First-principles data

PtPdCo₆Si₈ (No. 146) / r2SCAN+rVV10 (remark: doubtful: it includes the strain energy of another functional's geometry) / energy of mixing from Co3PtSi4 and Co3PdSi4 in the R3 structure: -0.331 meV/atom